First-principles data

When HgZnSSe [R3m] is calculated with Stillinger-Weber (force field), the elastic stiffness constant C44 is 25.20 GPa, the Poisson's ratio ν_H in the Hill approximation is 0.334, the polycrystalline P-wave velocity is 3.942 km s⁻¹, the S-wave velocity of the polycrystalline material is 1.966 km s⁻¹ and the Θ_D (elastic) is 228.4 K.